Simulation summary

## clean ruthenium (0001) surface, (cyclopentadienyl)tris(dimethylamido)hafnium adsorbed on a full inhibitor layer of trimethylamine (bound by NMe3 → C3H8N* + ½ H2; 3.2 per nm²), less one molecule per cell,, 1.57 nm² cell
transition-state theory on r2SCAN+rVV10 results
remark: not checked against measurements; with estimated vibrations
activation energy of non-dissociative desorption at 250 °C (Arrhenius): 0.96 eV
lg(A/s⁻¹) for desorption of the undissociated molecule, T = 250 °C: 19.1
log10(k_des/s⁻¹) for molecular desorption at 150 °C: 7.6
log10(k_des/s⁻¹) for molecular desorption at 250 °C: 9.9
log10(k_des/s⁻¹) for molecular desorption at 350 °C: 11.3